DFT results

- FeB-type manganese monoboride in Pnma, (100) biaxial strain, ε$_∥$ = +2%, ε$_⊥$ = 0: DFT-r2SCAN density of states N(E) averaged over approximately E$_F$ ± 0.2 eV 0.230 states/eV per atom, spin polarisation near the Fermi level -24.38 %, maximum atom-resolved spin moment 2.278 μ_B, strain energy per atom 13.64 meV/atom, mean in-plane stress (negative in compression) 12.46 GPa